Simulation summary

r2SCAN+rVV10 predicts that a 5-atom Rh cluster on α-cristobalite SiO2(101) with 4.9 NH2 per nm² (lowest flat-lying form) (remark: may include a change of the surface itself; the surface is metastable, as it has a lower form; the flat form isn't level) has a shortest intracluster Rh–Rh distance of 2.37 angstrom, a shortest adsorbate–N(surface) distance of 1.96 angstrom, a Q_Bader of the cluster of -0.19 e, a Hirshfeld net spin population N↑ − N↓ of the cluster of 3.0 Bohr magnetons and an adhesion energy from a single-point free-cluster reference at the supported geometry (positive if bound) of 3.21 eV.